Calculated properties

| Formula | Case | Theory | Remark | Core-level O 1s binding-energy shift (relative to its element's mean in the defect-free film) [eV] |
|---|---|---|---|---|
| a-InGaZnO4 at a low density of 4.75 g/cm³ | O atom (neighbours Ga at 1.83 Å (which has 4 O), Zn at 1.90 Å (3 O), In at 2.10 Å (5 O); 2.88 Å from the defect) at an O vacancy (charge +2; the missing O was bonded to 2 Ga and 1 Zn; nearest metals Ga at 2.5 Å, Ga at 2.9 Å, Zn at 3.0 Å, Ga at 3.6 Å and In at 3.8 Å) | LAK ΔSCF on r2SCAN geometries | not checked against measurements; a learned potential made the glass; without the cell's charged background, about 0.2 eV higher per unit of positive charge | 0.72 |